Simulation summary

Crystal  System  Method  Remark  Mean effective coordination number (ECoN) of Zr  Average length of the bonds formed by zirconium [Å]  Mean QTAIM charge of Zr [e]  Change in bond vectors far from the dopant atoms (mean) [Å]
substrate-free HfO2 film 6 cation layers thick, cut parallel to the (-111) plane of the monoclinic P21/c crystal  bare, doped with 1 Zr for Hf per 44 Å² cell, dopants in the second cation layer  r²SCAN+rVV10  not checked against measurements  6.7  2.139  2.68  0.00